Computed values

Within r2SCAN+rVV10, the (100) surface of LiCaAs in Pnma is found to have a surface energy of 1.01 J/m2.
Ge₂Te₃ in R-3 was studied in rev-vdW-DF2, where its volume equals 32.8 Å³/atom.